Compound, Symmetry, System, Functional, Remark, Result
Sn atom dissolved interstitially in amorphous Si₂N₂O, -, EF at midgap, DFT-r2SCAN, not checked against measurements; a learned potential made the glass; no lower charge was tried; the guest binds to a flaw of the glass in some cells, energetically favored charge state 0.00 e
Cr-atom interstitial in amorphous SiCN:H film material with hydrogen concentration of 39 at.%, -, EF at midgap, PBEsol on r²SCAN geometries, not checked against measurements; the glass is a bond-switching model; no lower charge was tried, energetically favored charge state 0.00 e
an extra Zn atom in amorphous SiOCN with 11% H, -, Fermi level at mid-gap, r²SCAN+rVV10 on r²SCAN geometries, not checked against measurements; the glass is a bond-switching model; no lower charge was tried, energetically favored charge state 0.00 e
hexagonal silicon carbide, "P6₃mc, hexagonal", "fluorine on the carbon sublattice at the C core of a basal 90° Shockley partial, 4H polytype, Burgers vector 1/3⟨1-100⟩, line along ⟨11-20⟩, glide plane (0001), core structure: glide set, with the single-period reconstruction, one defect per 12.3 Å of line", HSE06 on r²SCAN geometries, not checked against measurements, "ground-state charge of the core-segregated defect with EF at the middle of the band gap 1 e; ground-state charge of the defect in bulk material away from the dislocation, EF at the middle of the band gap 1 e"
cubic gallium(III) arsenide, "F-43m, cubic", "Be replacing Ga at a full screw dislocation, Burgers vector 1/2⟨110⟩, line along ⟨110⟩, core structure: glide set, reconstructed with a double period, one defect per 16.0 Å of line", HSE06 on r²SCAN geometries, not checked against measurements, "ground-state charge of the core-segregated defect with EF at the middle of the band gap -1 e; ground-state charge of the defect in bulk material away from the dislocation, EF at the middle of the band gap -1 e; (+1/-1) transition level above the bulk valence band maximum for the defect at the dislocation core 0.58 eV"
cubic gallium(III) phosphide, "F-43m, cubic", "Ni substituting for Ga at the P core of a 90° Shockley partial, Burgers vector 1/6⟨112⟩, line along ⟨110⟩, glide plane (111), core structure: glide set, with the double-period reconstruction, one defect per 15.4 Å of line", HSE06 on r²SCAN geometries, not checked against measurements, "ground-state charge of the core-segregated defect with EF at the middle of the band gap -2 e; ground-state charge of the defect in bulk material away from the dislocation, EF at the middle of the band gap -1 e; Fermi level above the bulk VBM at which the defect in the bulk changes between charge states 0 and -1 0.38 eV; Fermi level above the bulk VBM at which the defect in the bulk changes between charge states -1 and -2 1.64 eV"
Ni atom dissolved interstitially in amorphous ZrO₂, -, EF at midgap, PBEsol on r²SCAN geometries, not checked against measurements; a learned potential made the glass, energetically favored charge state 2 e
additional Mn atom in carbon-doped oxide (SiCOH) with one methyl per Si atom, -, EF at midgap, r²SCAN+rVV10 on r²SCAN geometries, not checked against measurements; the glass is a bond-switching model; a higher charge may be more stable; no lower charge was tried, energetically favored charge state 0.00 e
Ru atom dissolved interstitially in amorphous SrTiO₃, -, EF at midgap, DD-PBE0 on r²SCAN geometries, not checked against measurements; a learned potential made the glass, energetically favored charge state 2 e
cubic silicon, "Fd-3m, cubic", "Ti_i at the core of the vacancy-type Frank partial dislocation, Burgers vector 1/3⟨111⟩, line along ⟨110⟩, fault plane (111), core structure: 5/7 ring, with every atom fourfold, one defect per 15.4 Å of line", HSE06 on r²SCAN geometries, not checked against measurements, "ground-state charge of the core-segregated defect with EF at the middle of the band gap 1 e; ground-state charge of the defect in bulk material away from the dislocation, EF at the middle of the band gap 1 e; (+1/0) transition level above the bulk valence band maximum for the defect at the dislocation core 0.59 eV; Fermi level above the bulk VBM at which the defect in the bulk changes between charge states +2 and +1 0.14 eV; Fermi level above the bulk VBM at which the defect in the bulk changes between charge states +1 and 0 1.07 eV"
cubic carbon, "Fd-3m, cubic", "H_i at the 30° Shockley partial, Burgers vector 1/6⟨112⟩, line along ⟨110⟩, glide plane (111), core structure: glide set, with its core atoms paired along the line, one defect per 10.1 Å of line", HSE06 on r²SCAN geometries, not checked against measurements, "ground-state charge of the core-segregated defect with EF at the middle of the band gap 0.00 e; ground-state charge of the defect in bulk material away from the dislocation, EF at the middle of the band gap 0.00 e; (+1/0) transition level above the bulk valence band maximum for the defect at the dislocation core 0.77 eV; (0/-1) transition level above the bulk valence band maximum for the defect at the dislocation core 3.18 eV; Fermi level above the bulk VBM at which the defect in the bulk changes between charge states +1 and 0 1.55 eV; Fermi level above the bulk VBM at which the defect in the bulk changes between charge states 0 and -1 3.97 eV"
Ga atom dissolved interstitially in amorphous La₂O₃, -, EF at midgap, PBEsol on r²SCAN geometries, not checked against measurements; a learned potential made the glass; this method may prefer other sites, energetically favored charge state 3 e